Compound, Symmetry, System, Method, Remark, Hole mass (harmonic mean over directions) [m_e]
LiGaSe2, P-3m1, -, PBE+D3, -, 0.406
ordered PbHf0.5Zr0.5O3, P4mm, 1/1 superlattice, WC, -, 0.572
Ag2YInTe4, I-4, 1 + 1 superlattice, DFT-LDA, doubtful, 0.614
ClLaTe, Pnma, -, DFT (PBE), -, 0.623
ordered CsSnI0.5Br2Cl0.5, P4/mmm, 1/1 superlattice, DFT (PBEsol), doubtful: the gap is so narrow that the bands may be inverted, 0.031
Al2AsPS4Se4, P2, 1/1 superlattice, PBE+rVV10L, -, 0.876
HfTiSi2O8, Cmmm, 1 + 1 superlattice, AM05, -, 1.781
ordered MgS0.5Se0.25Te0.25, Pm, -, DFT (PBE), doubtful, 0.558
AlAs3GaIn, Pc, 2/2 superlattice, DFT (PBEsol), -, 0.088
CdZnSeS, Pmm2, 1 + 1 superlattice, DFT (PBE), -, 0.244
B2PSb, R3m, -, revPBE, -, 0.257
ordered Ba0.5Sr0.5O2, P4/mmm, 1/1 superlattice, PW91, -, 2.630
ordered Ga0.5Al0.5As0.5P0.5, Pm, 1/1 superlattice, GLLB-SC, -, 0.293
ordered In0.5Al0.5P, P-4m2, -, DFT (PBEsol), -, 0.244
RbLaHfZrO6, Cm, 1 + 1 superlattice, DFT (PBEsol), -, 1.387
half-Heusler NiSiTi, -, -, TASK, -, 0.923